With MACE-MPA-0 (machine-learned potential), we obtain for V₂Cu₅Pd (C222) (remark: not the ground state; doubtful: the cell and its end members may not have kept one structure) an energy of mixing from VPd3 and VCu3 in the I4/mmm structure of -20.07 meV/atom.